First-principles data

a-Ga-Zn-O (cation ratio Ga:Zn = 1:5), O atom (neighbours Zn at 1.95 Å (which has 4 O), Zn at 1.97 Å (4 O), Zn at 2.00 Å (4 O), Zn at 2.14 Å (4 O)), defect-free quenched configuration #5, spectral broadening 1 eV, measured ZnO peak used as the energy calibration standard by r2SCAN with a full core hole (remark: not checked against measurements; a learned potential made the glass) -> peak cross-section of the O K-edge absorption (1st of 4 peaks) 1.01 Mb, peak cross-section of the O K-edge absorption (2nd of 4 peaks) 0.87 Mb, peak cross-section of the O K-edge absorption (3rd of 4 peaks) 0.59 Mb, peak cross-section of the O K-edge absorption (4th of 4 peaks) 0.57 Mb
amorphous InGaZnO4 quenched at 3 K/ps, O atom (neighbours Ga at 1.89 Å (which has 5 O), Zn at 2.11 Å (5 O), In at 2.13 Å (6 O), In at 2.25 Å (6 O)), defect-free quenched configuration #8, spectral broadening 1 eV, measured ZnO peak used as the energy calibration standard by r2SCAN with half a core hole (remark: not checked against measurements; a learned potential made the glass) -> peak cross-section of the O K-edge absorption (1st of 3 peaks) 1.23 Mb, peak cross-section of the O K-edge absorption (2nd of 3 peaks) 0.93 Mb, peak cross-section of the O K-edge absorption (3rd of 3 peaks) 0.76 Mb